Simulation summary

PBEsol run on GaAlBSb3 [Cm] finished: D(E) averaged from about 0.4 eV below to about 0.4 eV above EF = 0.068 states/eV per atom, highest phonon frequency at q = 0 for the cell used in the calculation = 537.5 1/cm
PBEsol run on Ti3GaN4 [Pm-3m] finished: D(E) averaged from about 0.4 eV below to about 0.4 eV above EF = 0.443 states/eV per atom, G_VRH = 139.3 GPa, E_VRH = 356.1 GPa, highest phonon frequency at q = 0 for the cell used in the calculation = 543.7 1/cm, energy of mixing ΔE_mix (reference states: GaN and TiN, both in space group Fm-3m) = 125.8 meV per atom, isotropic Poisson ratio (VRH) = 0.278
HSE06 run on La4Pt3O8 [I4/mmm] finished: D(E) averaged from about 0.4 eV below to about 0.4 eV above EF = 0.151 states/eV per atom
vdW-DF3-opt2 run on Hf4Ga3Si5 [Cm] finished: D(E) averaged from about 0.4 eV below to about 0.4 eV above EF = 0.336 states/eV per atom
r2SCAN run on NbReMo2Se8 [Pmm2], biaxial ε∥ = +3%, (010) plane finished: D(E) averaged from about 0.4 eV below to about 0.4 eV above EF = 0.395 states/eV per atom
r2SCAN run on Nb2Ni3Pt [C2] finished: D(E) averaged from about 0.4 eV below to about 0.4 eV above EF = 0.704 states/eV per atom, G_VRH = 72.01 GPa, E_VRH = 195.3 GPa, highest phonon frequency at q = 0 for the cell used in the calculation = 276.5 1/cm, isotropic Poisson ratio (VRH) = 0.356, polycrystalline longitudinal sound velocity = 5.342 km s⁻¹
optB88-vdW run on Y4HfZrN6 [C2/m] finished: D(E) averaged from about 0.4 eV below to about 0.4 eV above EF = 0.196 states/eV per atom
BEEF-vdW run on AlRu [P4/mmm] finished: D(E) averaged from about 0.4 eV below to about 0.4 eV above EF = 0.797 states/eV per atom
PBEsol run on vaesite (NiS2) finished: D(E) averaged from about 0.4 eV below to about 0.4 eV above EF = 0.697 states/eV per atom, G_VRH = 50.01 GPa, E_VRH = 132.4 GPa, elastic constant C11 = 177.7 GPa, elastic constant C12 = 98.70 GPa, elastic constant C44 = 58.54 GPa
LDA run on Mg2ZrIn [C2/m] finished: D(E) averaged from about 0.4 eV below to about 0.4 eV above EF = 0.488 states/eV per atom
HSE06 run on MnInCd [Pmmm] finished: D(E) averaged from about 0.4 eV below to about 0.4 eV above EF = 0.367 states/eV per atom, largest on-site spin moment = 4.292 μB
r2SCAN run on CrRh2Sn [I4/mmm], [110] axis strained uniaxially by -2% finished: D(E) averaged from about 0.4 eV below to about 0.4 eV above EF = 0.476 states/eV per atom, highest phonon frequency at q = 0 for the cell used in the calculation = 257.4 1/cm, largest on-site spin moment = 3.174 μB, E_strained − E_unstrained = 4.404 meV per atom, uniaxial tensile stress (negative in compression) = -5.112 GPa
r2SCAN+D3(BJ) run on MgSc2Ti [Cmmm] finished: D(E) averaged from about 0.4 eV below to about 0.4 eV above EF = 1.000 states/eV per atom
r2SCAN run on Sr2PtZnN [P4/mmm] finished: D(E) averaged from about 0.4 eV below to about 0.4 eV above EF = 0.598 states/eV per atom, highest phonon frequency at q = 0 for the cell used in the calculation = 883.1 1/cm
r2SCAN+SOC run on Mo5W [Cmmm] finished: D(E) averaged from about 0.4 eV below to about 0.4 eV above EF = 0.550 states/eV per atom
PBEsol run on Nb3WO8 [Pm-3m], uniaxially strained by +2.4% along [111], zero transverse strain finished: D(E) averaged from about 0.4 eV below to about 0.4 eV above EF = 1.068 states/eV per atom, E_strained − E_unstrained = 6.090 meV per atom, uniaxial tensile stress (negative in compression) = 8.213 GPa
MVS run on MnAl4 [Im-3m] finished: D(E) averaged from about 0.4 eV below to about 0.4 eV above EF = 0.301 states/eV per atom, largest on-site spin moment = 2.032 μB
HSE12s run on Pt4Ni6LiAu [I4/mmm] finished: D(E) averaged from about 0.4 eV below to about 0.4 eV above EF = 0.357 states/eV per atom, spin polarisation near the Fermi level = -25.34 %, largest on-site spin moment = 1.598 μB
WC run on La6BiPSe4 [C2/m] finished: D(E) averaged from about 0.4 eV below to about 0.4 eV above EF = 0.513 states/eV per atom
optB88-vdW run on Ge2Te2SSe [Cm] finished: D(E) averaged from about 0.4 eV below to about 0.4 eV above EF = 0.403 states/eV per atom
PBEsol run on Au6Sb3TeSe2 [Cm] finished: D(E) averaged from about 0.4 eV below to about 0.4 eV above EF = 0.397 states/eV per atom, highest phonon frequency at q = 0 for the cell used in the calculation = 158.9 1/cm, energy of mixing ΔE_mix (reference states: Au2SbTe and Au2SbSe, both in space group R3m) = 4.464 meV per atom
SG4 run on V2Ru3Zn [P4/mmm] finished: D(E) averaged from about 0.4 eV below to about 0.4 eV above EF = 0.709 states/eV per atom
r2SCAN run on Nb2Ag [C2/m] finished: D(E) averaged from about 0.4 eV below to about 0.4 eV above EF = 0.655 states/eV per atom, highest phonon frequency at q = 0 for the cell used in the calculation = 242.5 1/cm
PBEsol+SOC run on Ti3WO8 [Immm] finished: D(E) averaged from about 0.4 eV below to about 0.4 eV above EF = 0.521 states/eV per atom, largest on-site spin moment = 0.382 μB, maximum on-site orbital magnetic moment (absolute value) = 0.084 μB
HSE06 run on TiSi4TaC6 [P3m1], biaxial ε∥ = -1.2%, (10-10) plane (remark: doubtful: the average over energy may be far from the value at the Fermi level itself, and can even change the other way) finished: D(E) averaged from about 0.4 eV below to about 0.4 eV above EF = 0.139 states/eV per atom
vdW-DF3-opt1 run on Fe2AlGaGe2 [P4mm] finished: D(E) averaged from about 0.4 eV below to about 0.4 eV above EF = 0.619 states/eV per atom, energy of mixing ΔE_mix (reference states: FeAlGe and FeGaGe, both in space group P4/nmm) = -0.519 meV per atom
BLYP run on Ti6Nb3NiPd2 [Cmmm], +2.25% shear strain between [100] and [001] finished: D(E) averaged from about 0.4 eV below to about 0.4 eV above EF = 1.061 states/eV per atom
r2SCAN+rVV10 run on Nb4S3Se2Te3 [P3m1] finished: D(E) averaged from about 0.4 eV below to about 0.4 eV above EF = 0.759 states/eV per atom
revTPSS run on Ga2Sb4N3As3 [Pmm2] finished: D(E) averaged from about 0.4 eV below to about 0.4 eV above EF = 0.271 states/eV per atom
SCAN run on bcc Li finished: D(E) averaged from about 0.4 eV below to about 0.4 eV above EF = 0.455 states/eV per atom
r2SCAN run on SnGe2C [Pmm2] finished: D(E) averaged from about 0.4 eV below to about 0.4 eV above EF = 0.276 states/eV per atom
optPBE-vdW run on Pt2Ni2GeSi [P4mm] finished: D(E) averaged from about 0.4 eV below to about 0.4 eV above EF = 0.237 states/eV per atom